DFT results

r²SCAN+rVV10 gives a single W adatom on Pt(111) with a quarter monolayer of S (remark: the program warned about an electronic state; the added element's arrangement is assumed) a minimum adatom–S distance in the ground-state adsorption geometry of 2.21 Å, a h_ad at the global-minimum site (zero at the clean surface's outermost atom) of 0.21 Å, a Bader charge at the most stable site of 1.58 e and an absolute Hirshfeld spin moment of the adatom at its most stable site of 0.00 μ_B.
r²SCAN+rVV10 gives P/1T-HfS₂ monolayer (single adatom) a minimum adatom–S distance in the ground-state adsorption geometry of 2.09 Å, a h_ad at the global-minimum site (zero at the clean surface's outermost atom) of 1.49 Å, a Bader charge at the most stable site of 0.18 e and an absolute Hirshfeld spin moment of the adatom at its most stable site of 0.69 μ_B.
r²SCAN+rVV10 predicts that Si/1T-PtS₂ monolayer (single adatom) (remark: the program warned about an electronic state) has a nearest S neighbor distance in the transition-state geometry of the most favorable hop of 2.31 Å, a height h at the TS of the most favorable hop, above the top atom of the clean surface of 1.60 Å, a q_Bader(TS), lowest-barrier hop of 0.97 e and an absolute Hirshfeld spin moment of the adatom at the saddle point of the easiest hop of 0.12 μ_B.